Calculated properties

Compound, Symmetry, Case, Functional, Electron effective mass [m_0]
PF3, P6_3, under 3 GPa, DFT-LDA, 1.74
GeNH6F, R3m, -, TASK, 0.59